DFT results

wurtzite InN, In-site La (LaIn)
functional: r²SCAN
nearest-neighbor La-N distance (charge state 0): 2.35 Å
displacement of La from the lattice site in charge state 0: 0.03 Å

anosovite-type Ta3N5, Ta-site La (LaTa), on the 8f site with 6 N neighbours at a mean 2.09 Å
functional: r²SCAN
nearest-neighbor La-N distance (charge state +4): 2.16 Å
displacement of La from the lattice site in charge state +4: 1.70 Å
nearest-neighbor La-N distance (charge state 0): 2.33 Å
displacement of La from the lattice site in charge state 0: 0.55 Å
nearest-neighbor La-N distance (charge state -2): 2.18 Å
displacement of La from the lattice site in charge state -2: 0.29 Å